r2SCAN+rVV10 predicts that the Cl$_{2}$Cs$_{6}$F$_{32}$OReTa$_{5}$ (02$\bar{1}$) surface (space group P1) has a γ$_{surf}$ of 0.19 J/m2.
DFT (r2SCAN) gives the BeHfSi (10$\bar{1}$2) surface (space group P6$_{3}$/mmc) a γ$_{surf}$ of 2.07 J/m2.
DFT (r2SCAN) predicts that the AgCd$_{2}$InSb$_{4}$ (001) surface (space group Pc) has a γ$_{surf}$ of 0.34 J/m2.
r2SCAN+rVV10 gives the GeN$_{3}$Ti$_{4}$ (10$\bar{1}$1) surface (space group P6$_{3}$/mmc) a γ$_{surf}$ of 2.15 J/m2.
DFT (r2SCAN) gives the F$_{4}$Ga$_{2}$O (20$\bar{1}$) surface (space group P2$_{1}$/c) a γ$_{surf}$ of 0.77 J/m2.
DFT (r2SCAN) predicts that the (10-12) surface of C40 NbSi2 (space group P6222) has a γ$_{surf}$ of 2.25 J/m2.
r2SCAN+rVV10 gives the As$_{2}$Mg (211) surface (space group I4$_{1}$22) (remark: may be polar) a γ$_{surf}$ of 0.79 J/m2.
DFT (r2SCAN) predicts that the Cu$_{6}$GeZn$_{6}$ (001) surface (space group I4/mmm) has a γ$_{surf}$ of 0.86 J/m2.
DFT (r2SCAN) predicts that the orthorhombic BIT (171) surface (space group Aea2) has a γ$_{surf}$ of 0.92 J/m2.
r2SCAN+rVV10 gives the Ge$_{2}$K$_{5}$Se$_{5}$ (001) surface (space group P$\bar{1}$) a γ$_{surf}$ of 0.28 J/m2.
DFT (r2SCAN) predicts that the (110) surface of SrAuAl4 (space group Cmcm) has a γ$_{surf}$ of 0.91 J/m2.
DFT (r2SCAN) gives the (001) facet of neighborite (sodium magnesium trifluoride) a γ$_{surf}$ of 0.79 J/m2.
DFT (r2SCAN) predicts that the FeNaS$_{2}$ (110) surface (space group I$\bar{4}$2d) has a γ$_{surf}$ of 0.57 J/m2.
DFT (r2SCAN) predicts that the As$_{4}$SSc$_{5}$ (010) surface (space group Immm) has a γ$_{surf}$ of 0.70 J/m2.
DFT (r2SCAN) predicts that the (10-11) surface of NiAs-type MgS (space group P63/mmc) has a γ$_{surf}$ of 0.83 J/m2.
DFT (r2SCAN) predicts that the Ni$_{3}$O$_{16}$Zn$_{10}$ (310) surface (space group C2/m) (NSP calculation) has a γ$_{surf}$ of 1.09 J/m2.
DFT (r2SCAN) gives the (211) surface of ScWB4 (space group Pbam) a γ$_{surf}$ of 2.38 J/m2.
DFT (r2SCAN) predicts that the hafnium titanate (011) surface (space group P2/c) has a γ$_{surf}$ of 1.43 J/m2.
DFT (r2SCAN) predicts that the N$_{3}$VZn$_{2}$ (100) surface (space group Cmc2$_{1}$) has a γ$_{surf}$ of 1.15 J/m2.
r2SCAN+rVV10 gives the defect chalcopyrite mercury selenogallate (102) surface a γ$_{surf}$ of 0.57 J/m2.
r2SCAN+rVV10 predicts that the BiCa$_{5}$F$_{10}$LiS$_{2}$ (103) surface (space group I4mm) has a γ$_{surf}$ of 0.68 J/m2.
DFT (PBEsol) gives the (110) surface of TiCoRuAl (space group F-43m) (no spin) a γ$_{surf}$ of 2.75 J/m2.
r2SCAN+rVV10 predicts that the AlAs$_{3}$NaSb (101) surface (space group Pnma) has a γ$_{surf}$ of 0.66 J/m2.
DFT (PBEsol) predicts that the AlGe$_{5}$Ni$_{3}$Zn (110) surface (space group Immm) (NSP calculation) has a γ$_{surf}$ of 1.12 J/m2.